DFT results

formula & system & functional & remark & Si 2p3/2 BE (vs. E$_{vac}$ of the adsorbate-free surface, one-point calibration to experiment) [eV] & E$_{B}$(Si 2p3/2) − E$_{B}$(substrate Si 2p3/2) [eV] & initial-state contribution to the substrate-referenced silicon 2p3/2 binding-energy shift [eV] & Si 2p3/2 core-level shift from the substrate line (final-state part only) [eV] \\
\hline
β-Si$_{3}$N$_{4}$ (0001) facet functionalized with OH at 6.0/nm² and NH at 6.0/nm² & Si atom (bonded to 3 Cl and Si) of intact adsorbed Si2Cl6, 0.67 nm⁻² coverage & r²SCAN ΔSCF on r²SCAN+rVV10 geometries & its lab check passed, but had no case like this; the surface is metastable, as it has a lower form; partly dissociated, with a bond stretched by over 18%; a bond of the surface opens & 108.10 & 1.01 & 0.95 & 0.06 \\
(110) face of silicon whose topmost atoms each carry a single hydrogen atom & surface Si atom (bonded to 3 Si, and to O of the adsorbate; 2.0 Å below the adsorbate-free surface's top heavy atom) beside reacted H2O2 (split into 2 × OH (on Si)), 0.80 nm⁻² coverage & r²SCAN ΔSCF on r²SCAN+rVV10 geometries & other products may be lower & 104.65 & 0.77 & 0.44 & 0.33 \\